| compound | system | functional | remark | log10 of the uptake rate on Cu(111) over that on hydroxylated Si3N4 (150 °C) |
|---|---|---|---|---|
| bare Cu(111) vs. β-Si3N4(0001) (6.0 nm⁻² OH, 6.0 nm⁻² NH) | initial uptake of tetrakis(tert-butoxo)hafnium with no inhibitor, precursor at 10 Pa | transition-state theory on optB88-vdW//r2SCAN+rVV10 (no better than guessing on published processes) | r2SCAN+rVV10 missed its lab check on sticking probabilities; first steps on ideal surfaces, not a film's selectivity; the slab has a lower form; this approach missed its lab check on selectivity | -0.2 |